Computed values

At the DFT-r2SCAN level, tetragonal AgNb in P4/nmm shows a DOS within ~0.2 eV of E_F of 0.720 states/eV per atom.